Simulation summary

HgCd2S2Se [P3m1, #156], -2.4% biaxial strain in (0001), no Poisson relaxation by LAK -> strain-induced change in total energy 12.76 meV per atom, avg. in-plane stress (+ = tension) -3.127 GPa
Fe5Ni [Cmmm, #65], +1.5% biaxial strain in (001), no Poisson relaxation by EAM (force field) -> strain-induced change in total energy 7.399 meV per atom, avg. in-plane stress (+ = tension) 6.743 GPa
InAlO3 [P63/mmc, #194], (0001) in-plane biaxial strain of +1.5% by PET-OMAD-S (machine-learned potential) -> strain-induced change in total energy 4.929 meV per atom, avg. in-plane stress (+ = tension) 4.649 GPa
vacancy-ordered double perovskite caesium hafnium iodide, +3% biaxial strain in (110), no Poisson relaxation by RPBE -> strain-induced change in total energy 2.507 meV per atom, avg. in-plane stress (+ = tension) 0.237 GPa
ordered PbZr0.5Ti0.5O3 [I4/m, #87], +3% biaxial strain in (001), no Poisson relaxation by MACE-MPA-0 (machine-learned potential) -> strain-induced change in total energy 24.82 meV per atom, avg. in-plane stress (+ = tension) 9.102 GPa
ordered Cd0.5Zn0.5Te [R3m, #160], (0001) in-plane biaxial strain of +2% by bond-order (force field) -> strain-induced change in total energy 6.682 meV per atom, avg. in-plane stress (+ = tension) 1.683 GPa
Pt3S2Se4 [P-3m1], +1.5% uniaxial strain along [11-20] by PBE+D3(BJ) -> strain-induced change in total energy 1.916 meV per atom, uniaxial stress σ (positive in tension) 2.153 GPa
HfZrSe4, sheet, +3% biaxial strain in its plane by PET-MAD-S 1.6 (machine-learned potential) -> strain-induced change in total energy 17.46 meV per atom, average in-plane stress σ_2D (+ tensile, − compressive) 2.096 N/m